Crystal  Space group  System  Functional  r_min(Cu–As), charge state q = 0 [Å]  Displacement of Cu from the lattice site in charge state 0 [Å]  r_min(Cu–As), charge state q = -1 [Å]  Displacement of Cu from the lattice site in charge state -1 [Å]  r_min(Cu–As), charge state q = -2 [Å]  Displacement of Cu from the lattice site in charge state -2 [Å]
InAl3As4  P-43m  Cu on In's site, an ordered alloy  HSE06  2.39  0.08  2.41  0.01  2.40  0.00